DFT results

At the r2SCAN+rVV10 level, Bi₃Cu₃Ni₂ (space group P3̄) shows an E_f of 0.1 eV/atom. According to r²SCAN, PtMg₂Sr (space group Cmcm) has a density of 5.52 g/cm3, a decomposition energy (negative if stable) of -20 meV per atom, a crystal binding energy relative to isolated atoms of 3.37 eV/atom and a total DOS at the Fermi energy of 0.54 per eV per atom. At the the learned potential PET-MAD, at its own relaxed structure and not DFT's level, RbInGeCl6 (space group P21/c) shows a mean atomic volume of the MLFF-optimized structure of 31.25 Å³/atom, a MLIP formation energy (MLIP-relaxed structures) of -1.425 eV/atom and a formation energy with respect to competing phases, with relaxations and energies from the same ML interatomic potential of 38 meV per atom. According to r²SCAN, Mg2W3Si4 (space group P21/c) has a density of 8.56 g/cm3, a crystal binding energy relative to isolated atoms of 5.24 eV/atom and a total DOS at the Fermi energy of 0.17 per eV per atom. According to r²SCAN, Fe2P-type dimanganese phosphide (space group P6̄2m) has a K0 of 112 GPa. According to r²SCAN, Ta₃Sc (space group C2/m) has an E_f of 0.0 eV/atom. At the r²SCAN level, Fe₉C (space group P6₃mc) shows a volume per atom of 11 Å³/atom. According to r²SCAN, ScBaP₂ (space group Cmme) has a volume per atom of 28 Å³/atom.